Relaxed structures from a DFT study of AlHI2 adsorbed on Al/Cu-terminated θ-CuAl2(101)

They can include metastable forms and reference structures, such as a clean host or a free molecule. Learned potentials proposed many of the starting structures, and made any amorphous part.

A slab (Al49Cu24HI2), relaxed in rev-vdW-DF2 with the first 30 atoms held:
76
Lattice="12.0884 0 0 -3.0221 11.6434 0 0 0 22.5" pbc="T T F"
Al 3.979 2.763 6
Al 10.023 2.763 6
Al 0.957 6.644 6
Al 7.001 6.644 6
Al -2.065 10.525 6
Al 3.979 10.525 6
Cu 0 1.254 6.348
Cu 6.044 1.254 6.348
Cu 3.022 5.135 6.348
Cu 9.066 5.135 6.348
Cu 0 9.016 6.348
Cu 6.044 9.016 6.348
Al 0.957 3.626 6.696
Al 7.001 3.626 6.696
Al 3.979 7.507 6.696
Al 10.023 7.507 6.696
Al 0.957 11.388 6.696
Al 7.001 11.388 6.696
Al 2.065 1.235 7.896
Al 8.11 1.235 7.896
Al -0.957 5.116 7.896
Al 5.088 5.116 7.896
Al 2.065 8.997 7.896
Al 8.11 8.997 7.896
Cu 3.022 3.607 8.244
Cu 9.066 3.607 8.244
Cu 0 7.488 8.244
Cu 6.044 7.488 8.244
Cu 3.022 11.369 8.244
Cu 9.066 11.369 8.244
Al 5.074 2.083 8.59
Al 11.121 2.101 8.571
Al 2.038 5.961 8.581
Al 8.085 5.958 8.577
Al -0.985 9.84 8.594
Al 5.055 9.828 8.585
Al 7.012 3.582 9.739
Al 10.037 7.423 9.72
Al 6.972 11.379 9.669
Al 0.973 3.57 9.759
Al 3.983 7.433 9.752
Al 0.973 11.321 9.752
Cu 3.012 2.037 10.142
Cu 9.039 2.065 10.123
Cu -0.02 5.911 10.147
Cu 6.026 5.92 10.152
Cu 3.027 9.797 10.191
Cu 9.031 9.802 10.158
Al 0.964 0.504 10.498
Al 7.014 0.47 10.494
Al 4.004 4.354 10.5
Al 10.023 4.378 10.504
Al 0.947 8.236 10.496
Al 6.93 8.27 10.576
Al 11.094 2.008 11.63
Al 8.062 5.859 11.638
Al -0.995 9.76 11.615
Al 5.039 1.971 11.662
Al 2.004 5.819 11.656
Al 4.974 9.732 11.821
Cu 3.033 0.422 12.023
Cu 9.102 0.499 11.963
Cu 0.008 4.288 12.036
Cu 6.074 4.282 12.034
Cu 2.97 8.116 12.016
Cu 9.106 8.143 11.961
Al 7.761 10.41 12.201
Al 1.673 2.52 12.347
Al 7.687 2.475 12.348
Al 4.658 6.359 12.344
Al 1.633 10.263 12.339
Al -1.363 6.364 12.359
H 4.709 9.827 13.612
Al 5.488 11.291 14.071
I 7.772 10.001 14.924
I 7.167 0.553 15.997

A slab (Al49Cu24HI2), relaxed in rev-vdW-DF2 with the first 30 atoms held:
76
Lattice="12.0884 0 0 -3.0221 11.6434 0 0 0 22.5" pbc="T T F"
Al 3.979 2.763 6
Al 10.023 2.763 6
Al 0.957 6.644 6
Al 7.001 6.644 6
Al -2.065 10.525 6
Al 3.979 10.525 6
Cu 0 1.254 6.348
Cu 6.044 1.254 6.348
Cu 3.022 5.135 6.348
Cu 9.066 5.135 6.348
Cu 0 9.016 6.348
Cu 6.044 9.016 6.348
Al 0.957 3.626 6.696
Al 7.001 3.626 6.696
Al 3.979 7.507 6.696
Al 10.023 7.507 6.696
Al 0.957 11.388 6.696
Al 7.001 11.388 6.696
Al 2.065 1.235 7.896
Al 8.11 1.235 7.896
Al -0.957 5.116 7.896
Al 5.088 5.116 7.896
Al 2.065 8.997 7.896
Al 8.11 8.997 7.896
Cu 3.022 3.607 8.244
Cu 9.066 3.607 8.244
Cu 0 7.488 8.244
Cu 6.044 7.488 8.244
Cu 3.022 11.369 8.244
Cu 9.066 11.369 8.244
Al 5.06 2.077 8.586
Al 11.111 2.081 8.577
Al 2.023 5.943 8.601
Al 8.081 5.954 8.579
Al -0.967 9.867 8.574
Al 5.074 9.852 8.591
Al 0.978 3.544 9.731
Al 7.015 3.545 9.735
Al 3.955 7.461 9.712
Al 10.002 7.498 9.692
Al 7.018 11.345 9.746
Al 0.977 11.332 9.765
Cu 3.013 9.809 10.14
Cu 9.047 9.824 10.133
Cu 3.013 2.038 10.152
Cu 9.053 2.027 10.157
Cu -0.021 5.938 10.195
Cu 6.005 5.935 10.162
Al 0.971 0.493 10.51
Al 7.01 0.488 10.51
Al 10.065 4.325 10.502
Al 3.979 4.381 10.535
Al 0.978 8.262 10.508
Al 6.991 8.282 10.463
Al 8.082 5.874 11.512
Al -0.994 9.754 11.629
Al 5.04 1.984 11.663
Al 11.097 1.967 11.656
Al 2.083 5.9 11.658
Al 5.016 9.743 11.689
Cu 3.051 0.408 12.039
Cu 9.088 0.405 12.043
Cu 0.076 4.266 11.989
Cu 6.08 4.292 11.982
Cu 3.039 8.191 12.026
Cu 9.075 8.225 11.982
Al -1.394 6.443 12.247
Al 4.862 6.614 12.338
Al 7.686 10.248 12.328
Al 1.681 2.478 12.362
Al 7.692 2.486 12.352
Al 1.67 10.268 12.355
Al 8.755 7.961 14.3
I -1.48 5.779 14.85
I 6.366 6.803 14.855
H 9.089 8.793 15.612

A slab (Al49Cu24HI2), relaxed in rev-vdW-DF2 with the first 30 atoms held:
76
Lattice="12.0884 0 0 -3.0221 11.6434 0 0 0 22.5" pbc="T T F"
Al 3.979 2.763 6
Al 10.023 2.763 6
Al 0.957 6.644 6
Al 7.001 6.644 6
Al -2.065 10.525 6
Al 3.979 10.525 6
Cu 0 1.254 6.348
Cu 6.044 1.254 6.348
Cu 3.022 5.135 6.348
Cu 9.066 5.135 6.348
Cu 0 9.016 6.348
Cu 6.044 9.016 6.348
Al 0.957 3.626 6.696
Al 7.001 3.626 6.696
Al 3.979 7.507 6.696
Al 10.023 7.507 6.696
Al 0.957 11.388 6.696
Al 7.001 11.388 6.696
Al 2.065 1.235 7.896
Al 8.11 1.235 7.896
Al -0.957 5.116 7.896
Al 5.088 5.116 7.896
Al 2.065 8.997 7.896
Al 8.11 8.997 7.896
Cu 3.022 3.607 8.244
Cu 9.066 3.607 8.244
Cu 0 7.488 8.244
Cu 6.044 7.488 8.244
Cu 3.022 11.369 8.244
Cu 9.066 11.369 8.244
Al 5.075 2.094 8.58
Al 11.113 2.083 8.598
Al 2.041 5.961 8.576
Al 8.088 5.96 8.587
Al -0.989 9.827 8.584
Al 5.051 9.839 8.592
Al 7.013 3.57 9.744
Al 3.994 7.433 9.716
Al 6.993 11.323 9.749
Al 0.928 11.374 9.686
Al 0.984 3.575 9.755
Al 10.03 7.436 9.762
Cu 9.036 2.028 10.131
Cu -0.017 5.906 10.148
Cu 6.028 5.92 10.14
Cu 9.021 9.791 10.136
Cu 3.029 2.058 10.163
Cu 2.986 9.828 10.177
Al 0.914 0.5 10.467
Al 4.013 4.339 10.541
Al 10.031 4.362 10.502
Al 0.967 8.216 10.511
Al 7.002 8.24 10.506
Al 6.909 0.549 10.581
Al 2.027 5.834 11.644
Al 8.075 5.878 11.649
Al -1.043 9.719 11.615
Al 5.054 9.761 11.603
Al 11.043 1.993 11.681
Al 5.008 2.033 11.873
Cu 2.922 0.377 11.95
Cu 9.066 0.419 12.024
Cu 0.014 4.291 12.039
Cu 6.103 4.329 12.028
Cu 3.061 8.137 11.959
Cu 9.072 8.178 12.035
Al 1.629 10.34 12.222
Al 1.602 2.458 12.342
Al 7.785 2.582 12.324
Al -1.36 6.39 12.349
Al 7.695 10.277 12.346
Al 4.69 6.372 12.353
H 4.892 2.042 13.72
Al 3.671 0.931 14.121
I 2.364 10.51 14.841
I 2.474 1.651 16.215

A slab (Al49Cu24HI2), relaxed in rev-vdW-DF2 with the first 30 atoms held:
76
Lattice="12.0884 0 0 -3.0221 11.6434 0 0 0 22.5" pbc="T T F"
Al 3.979 2.763 6
Al 10.023 2.763 6
Al 0.957 6.644 6
Al 7.001 6.644 6
Al -2.065 10.525 6
Al 3.979 10.525 6
Cu 0 1.254 6.348
Cu 6.044 1.254 6.348
Cu 3.022 5.135 6.348
Cu 9.066 5.135 6.348
Cu 0 9.016 6.348
Cu 6.044 9.016 6.348
Al 0.957 3.626 6.696
Al 7.001 3.626 6.696
Al 3.979 7.507 6.696
Al 10.023 7.507 6.696
Al 0.957 11.388 6.696
Al 7.001 11.388 6.696
Al 2.065 1.235 7.896
Al 8.11 1.235 7.896
Al -0.957 5.116 7.896
Al 5.088 5.116 7.896
Al 2.065 8.997 7.896
Al 8.11 8.997 7.896
Cu 3.022 3.607 8.244
Cu 9.066 3.607 8.244
Cu 0 7.488 8.244
Cu 6.044 7.488 8.244
Cu 3.022 11.369 8.244
Cu 9.066 11.369 8.244
Al 5.078 2.105 8.575
Al 11.118 2.089 8.592
Al 2.045 5.962 8.577
Al 8.082 5.959 8.586
Al -0.986 9.836 8.58
Al 5.045 9.824 8.601
Al 0.974 3.583 9.745
Al 4.001 7.425 9.731
Al 10.037 7.427 9.735
Al 6.977 11.34 9.712
Al 0.935 11.379 9.692
Al 7.021 3.57 9.765
Cu 9.057 2.047 10.14
Cu 3.003 2.062 10.132
Cu -0.013 5.908 10.156
Cu 6.036 5.92 10.152
Cu 3.002 9.819 10.195
Cu 9.027 9.817 10.162
Al 0.946 0.521 10.463
Al 7.021 0.5 10.507
Al 3.993 4.374 10.51
Al 10.032 4.369 10.51
Al 1 8.206 10.501
Al 7.002 8.263 10.536
Al -0.984 9.755 11.513
Al 5.05 1.991 11.631
Al 11.059 1.982 11.69
Al 2.031 5.847 11.657
Al 8.062 5.865 11.664
Al 5.107 9.781 11.658
Cu 9.082 0.43 12.025
Cu 3.03 0.463 11.981
Cu 0.021 4.286 12.043
Cu 6.073 4.289 12.039
Cu 3.099 8.147 11.989
Cu 9.101 8.172 11.983
Al 1.628 10.326 12.246
Al 1.642 2.486 12.329
Al 7.891 10.502 12.34
Al 7.714 2.506 12.355
Al -1.373 6.369 12.351
Al 4.703 6.357 12.364
Al 2.714 0.204 14.302
I 1.541 9.651 14.842
I -2.697 10.7 14.854
H 3.061 1.034 15.612

A slab (Al49Cu24HI2), relaxed in rev-vdW-DF2 with the first 30 atoms held:
76
Lattice="12.0884 0 0 -3.0221 11.6434 0 0 0 22.5" pbc="T T F"
Al 3.979 2.763 6
Al 10.023 2.763 6
Al 0.957 6.644 6
Al 7.001 6.644 6
Al -2.065 10.525 6
Al 3.979 10.525 6
Cu 0 1.254 6.348
Cu 6.044 1.254 6.348
Cu 3.022 5.135 6.348
Cu 9.066 5.135 6.348
Cu 0 9.016 6.348
Cu 6.044 9.016 6.348
Al 0.957 3.626 6.696
Al 7.001 3.626 6.696
Al 3.979 7.507 6.696
Al 10.023 7.507 6.696
Al 0.957 11.388 6.696
Al 7.001 11.388 6.696
Al 2.065 1.235 7.896
Al 8.11 1.235 7.896
Al -0.957 5.116 7.896
Al 5.088 5.116 7.896
Al 2.065 8.997 7.896
Al 8.11 8.997 7.896
Cu 3.022 3.607 8.244
Cu 9.066 3.607 8.244
Cu 0 7.488 8.244
Cu 6.044 7.488 8.244
Cu 3.022 11.369 8.244
Cu 9.066 11.369 8.244
Al 5.065 2.08 8.589
Al 11.129 2.102 8.579
Al 2.043 5.963 8.588
Al 8.083 5.95 8.575
Al -0.989 9.838 8.591
Al 5.066 9.836 8.597
Al 7.011 3.572 9.747
Al 10.04 7.421 9.714
Al 0.956 11.322 9.747
Al 6.992 11.379 9.691
Al 0.979 3.57 9.762
Al 3.989 7.433 9.763
Cu 3.007 2.035 10.148
Cu 9.046 2.064 10.117
Cu -0.012 5.914 10.149
Cu 6.024 5.905 10.154
Cu 3 9.799 10.157
Cu 9.041 9.808 10.172
Al 0.95 0.501 10.518
Al 6.994 0.504 10.478
Al 3.987 4.357 10.509
Al 10.036 4.367 10.508
Al 0.962 8.24 10.509
Al 6.991 8.206 10.521
Al 8.067 5.832 11.648
Al -0.988 9.748 11.633
Al 5.029 1.977 11.668
Al 11.069 1.998 11.662
Al 2.014 5.856 11.663
Al 4.998 9.77 11.673
Cu 9.067 0.47 11.945
Cu 3.033 0.413 12.027
Cu 0.023 4.289 12.034
Cu 6.066 4.279 12.043
Cu 9.117 8.118 11.953
Cu 3.03 8.165 12.028
Al 7.676 10.261 12.199
Al 1.665 10.284 12.347
Al 1.649 2.494 12.361
Al 7.697 2.483 12.354
Al -1.35 6.36 12.361
Al 4.661 6.358 12.356
H 7.747 10.286 13.911
Al 9.556 0.004 14.213
I 4.675 10.264 15.292
I 10.958 1.526 15.661
